Computed values

At the r2SCAN level, tetragonal C2CoLa [P41, No. 76] shows a shear modulus of elasticity of 75.4 GPa, an elastic modulus (E) of 195 GPa, a Poisson's ratio σ of 0.29, a ρ of 6.83 g/cm3, a bulk modulus −V(∂P/∂V) of 157 GPa and an elastic anisotropy (universal index) of 0.35. According to r2SCAN, monoclinic PtSnSr [C2/m, No. 12] has a number of electrons in occupied 5d states per Pt atom of 9.2, a Pt 5d-band center vs. EF (occupied states) of -3.36 eV, a number of electrons in occupied 5s states per Sn atom of 1.6, a Sn 5s-band center vs. EF (occupied states) of -7.52 eV, a number of electrons in occupied 5p states per Sn atom of 3.2 and a Sn 5p-band center vs. EF (occupied states) of -2.77 eV. At the r2SCAN level, tetragonal CrMn2Nb3 [P4/mmm, No. 123] shows a shear modulus of elasticity of 94.8 GPa, an elastic modulus (E) of 248 GPa, a Poisson's ratio σ of 0.31, a ρ of 8.44 g/cm3, a bulk modulus −V(∂P/∂V) of 213 GPa and an elastic anisotropy (universal index) of 0.62. According to r2SCAN, monoclinic AgO8RbSe2 [C2/m, No. 12] has an electron effective mass m* of 2.60 m0. At the r2SCAN level, monoclinic F5K2Sb [P21/c, No. 14] shows a number of electrons in occupied 2p states per F atom of 5.7 and a barycentre of the filled part of the F 2p band referenced to the valence band edge Ev of -3.23 eV. At the r2SCAN level, monoclinic Al2ScY6 [C2/m, No. 12] shows a single-crystal elastic constant C44 of 36.4 GPa, a single-crystal elastic constant C55 of 19.1 GPa, a single-crystal elastic constant C66 of 46.1 GPa, a single-crystal elastic constant C15 of -12.0 GPa, a single-crystal elastic constant C25 of 6.3 GPa and a single-crystal elastic constant C35 of 8.1 GPa. At the r2SCAN level, tetragonal Re4Si2Y [P42/mnm, No. 136] shows a σ_abs/V for a small spherical nanoparticle in water at λ = 400–700 nm of 7.9 μm²/μm³ and a σ_abs/V for a small spherical nanoparticle in water at λ = 700–1350 nm of 4.7 μm²/μm³. At the r2SCAN level, monoclinic AgCaF6Pd [C2/c, No. 15] shows an electron effective mass m* of 6.40 m0. At the r2SCAN level, orthorhombic Sr3Zn11 [Immm, No. 71] shows a bare plasma frequency ωpl of 4.05 eV, an RMS Fermi velocity of 5.62 ×10⁵ m/s, a ρλ of 18.2 ×10⁻¹⁶ Ω m², a minimum plasma frequency of 3.63 eV, a largest principal value of ωp of 4.56 eV and an electrical resistivity times electron mean free path (ρ·λ) for transport along the best axis of 14.1 ×10⁻¹⁶ Ω m². According to r2SCAN, hexagonal BIn2O12P3 [P63/m, No. 176] has a mean atoms-in-molecules (AIM) charge on In of 2.14 e, a mean atoms-in-molecules (AIM) charge on B of 2.45 e, a mean atoms-in-molecules (AIM) charge on P of 3.90 e and a mean atoms-in-molecules (AIM) charge on O of -1.54 e. According to r2SCAN, tetragonal Os2PrSi2 [I4/mmm, No. 139] has a Vzz(Si) of 2.75 ×10²¹ V/m² and a Si quadrupolar asymmetry parameter ηQ of 0.00. According to r2SCAN+rVV10, CH3NH3InI3 [Pm] has a minimum nitrogen–hydrogen bond distance d_min of 1.02 Å, a minimum hydrogen–carbon bond distance d_min of 1.09 Å, a minimum hydrogen–iodine bond distance d_min of 2.72 Å and a minimum indium–iodine bond distance d_min of 3.02 Å. According to r2SCAN+U, monoclinic HMnO10P3Rb [C2, No. 5] has a net magnetization of 0.25 Bohr magnetons per atom. At the r2SCAN+rVV10 level, orthorhombic CrO6Pb3 [Cmc21, No. 36] shows a number of electrons in occupied 6s states per Pb atom of 1.8, a barycentre of the filled part of the Pb 6s band referenced to the valence band edge Ev of -5.63 eV, a number of electrons in occupied 6p states per Pb atom of 1.0, a barycentre of the filled part of the Pb 6p band referenced to the valence band edge Ev of -2.93 eV, a number of electrons in occupied 3d states per Cr atom of 3.9 and a barycentre of the filled part of the Cr 3d band referenced to the valence band edge Ev of -4.91 eV. At the HSE06 level, Ca2MnRuO6 [C2/m] shows a theoretical lowest direct bandgap of 1.39 eV. At the r2SCAN level, orthorhombic GaGd4S9Sb [Aea2, No. 41] shows an energy above the convex hull of 0.0 meV/atom, an E_coh of 4.98 eV/atom, a ρ of 5.45 g/cm3 and a formation energy per atom including spin-orbit coupling of -1.776 eV/atom. Experiment gives it a density of 5.54 g/cm³ (orthorhombic, single crystal, X-ray density). At the r2SCAN level, orthorhombic Ni3PtSi4 [Pmm2, No. 25] shows a shear modulus of elasticity of 80.0 GPa, an elastic modulus (E) of 210 GPa, a Poisson's ratio σ of 0.31, a ρ of 8.24 g/cm3, a bulk modulus −V(∂P/∂V) of 180 GPa and an elastic anisotropy (universal index) of 2.9. According to r2SCAN+rVV10, tetragonal BaBi2Cu2 [P4/nmm, No. 129] has a σ_abs/V for a small spherical nanoparticle in water at λ = 400–700 nm of 14 μm²/μm³ and a σ_abs/V for a small spherical nanoparticle in water at λ = 700–1350 nm of 9.2 μm²/μm³. At the r2SCAN shifted to the HSE06 gap level, trigonal GdMo2O8Rb [P-3m1, No. 164] shows an ordinary-ray index of refraction at a wavelength of 589 nm of 1.81 and a RI at 589 nm (along c) of 1.85. According to r2SCAN, cubic Cd2F6SZn2 [Fd-3m, No. 227] has an energy above the convex hull of 47 meV/atom, an E_coh of 3.41 eV/atom and a ρ of 5.38 g/cm3. According to r2SCAN, RbK2Gd(AsO4)2 [P-3m1] has an electron effective mass for density of states calculations of 0.84 m0, an effective density of states in the conduction band at room temperature of 1.9e+19 cm⁻³, an energy of the next same-spin conduction band above the lowest conduction band of 1.07 eV, an energy offset to the CBM of the other spin channel of 0.10 eV, a hole effective mass of 5.3 m0 and a hole density-of-states effective mass of 3.8 m0. According to r2SCAN+U, monoclinic Li4MnO7Si2 [Cc, No. 9] has a valence band edge splitting ΔEv between spin channels of 0.91 eV and a CBM offset between the two spin channels of 0.49 eV. At the r2SCAN level, TaMoB [Cmcm] shows a theoretical band-gap energy of 0.00 eV. According to r2SCAN, orthorhombic Al3Au5Sr2 [Ibam, No. 72] has a Vzz(Sr) of 1.06 ×10²¹ V/m², a Sr quadrupolar asymmetry parameter ηQ of 0.41, a magnitude of CQ(Sr) of 7.85 MHz and a highest NQR transition frequency for Sr of 1.29 MHz.